RbLiSnCl₆ in P312, at p = 2 GPa by DFT (r2SCAN) -> ΔV/V -10.06 %
rhombohedral graphite (C), at p = 1 GPa by r2SCAN+rVV10 -> ΔV/V -2.107 %
GaAl2N3 in P-3m1, at 12 GPa by DFT (r2SCAN) -> ΔV/V -4.051 %
Mg₃BN₃ in P4/mmm, at p = 8 GPa by DFT (r2SCAN) -> ΔV/V -5.476 %
HfZr₂PbO₈ in I4̄2m, at p = 2.5 GPa by DFT (r2SCAN) -> ΔV/V -1.338 %
ordered AlP₀.₈As₀.₂ in I4̄, at p = 1 GPa by DFT (r2SCAN) -> ΔV/V -1.104 %
CaLa₂Ir in R3m, at p = 2 GPa by DFT (r2SCAN) -> ΔV/V -7.620 %
Ga₂AlP₂Sb in P3m1, at p = 3 GPa by DFT (r2SCAN) -> ΔV/V -3.674 %
In6NP4As in P3m1, at 0.5 GPa by DFT (r2SCAN) -> ΔV/V -0.694 %
B2AsN in P-4m2, at 2 GPa by DFT (r2SCAN) -> ΔV/V -0.958 %
Zn₂SiO₄-II, at p = 6 GPa by DFT (r2SCAN) -> ΔV/V -3.752 %
LaYO₂ in R3̄m, at p = 4.5 GPa by DFT (r2SCAN) -> ΔV/V -4.145 %
ZnHfN2 in P3m1, at 10 GPa by DFT (r2SCAN) -> ΔV/V -4.351 %
Ge₃Si₂C in I4̄m2, at p = 10 GPa by DFT (r2SCAN) -> ΔV/V -7.918 %
MAX-phase V₂CGe, at p = 9 GPa by DFT (r2SCAN) -> ΔV/V -4.068 %
ordered Sc₀.₇₅Al₀.₂₅N in I4/mmm, at p = 10 GPa by DFT (r2SCAN) -> ΔV/V -4.082 %